Simulation summary

Within PBEsol, neutral Mg_Zr (site 2 of 2) in hexagonal MgZr4InC2 (space group #187) (32-atom cell, from the pure elements) is found to have a defect formation energy of 1.7 eV.

an orthorhombic NbRu2NiAl2(010) slab (space group #38) (6.3 Å film) was studied in HSE06, where its computed band gap equals 0.0 eV.

Within r2SCAN-L, neutral Se_Pd (site 2 of 3) in rhombohedral Pd3AgSe6 (space group #146) (40-atom cell) is found to have a density of states within about 0.4 eV of the Fermi level of 0.497 states/eV per atom.

tetragonal BaMgAsH (space group #129) was studied in LDA, where its mean electron mass equals 0.59 electron masses.

Within rev-vdW-DF2, neutral Au_i in trigonal Mg3Y3PdAuCu (space group #143) (27-atom cell, from the pure elements) (remark: doubtful: it includes the strain energy of another functional's geometry) is found to have a defect formation energy of 0.0 eV.

Fe_Al (site 2 of 2) in monoclinic ordered In0.75Al0.25As (space group #8) (1 in 6) was studied in r2SCAN+rVV10, where its substitution energy equals 2.0 eV.

an orthorhombic CsYbI3(100) slab (space group #62) (8.6 Å film) was studied in BEEF-vdW (remark: doubtful: it includes the strain energy of another functional's geometry), where its surface energy equals 0.2 J/m².

rhombohedral Ba8Sr6Ir (space group #148) was studied in HSE06, where its computed band gap equals 0.0 eV.

a monoclinic ScBiSe3(010) slab (space group #11) (5.9 Å film) was studied in HSE06, where its ionization potential equals 5.4 eV.

Within SOGGA, Ag_Cu in tetragonal Ca2Pt3CuGa4 (space group #115) (1 in 4) is found to have a density of states within about 0.4 eV of the Fermi level of 0.477 states/eV per atom.

a monoclinic LaAuS2(010) slab (space group #12) (6.9 Å film) was studied in HSE06, where its computed band gap equals 2.3 eV.

Ge_Al (site 3 of 3) in tetragonal NbIr4Al5 (space group #123) (1 in 20) was studied in HSE06, where its density of states within about 0.4 eV of the Fermi level equals 0.232 states/eV per atom.

Within HISS, a neutral Te vacancy (site 4 of 5) in La4BiTe7 (space group P-4m2) (24-atom cell) is found to have a density of states within about 0.4 eV of the Fermi level of 0.229 states/eV per atom.

a tetragonal Be4CdTe5(100) slab (space group #119) (8.1 Å film) was studied in r2SCAN+SOC (remark: doubtful: it includes the strain energy of another functional's geometry), where its surface energy equals 0.4 J/m².

Within r²SCAN, MgHg2SSe2 (space group P1) is found to have a volume of 27 Å³ per atom.

A (10-10) film of LuAgSn (about 8 Å thick, with Au for the outermost Ag) was studied in HSE06, where its computed band gap equals 0.0 eV.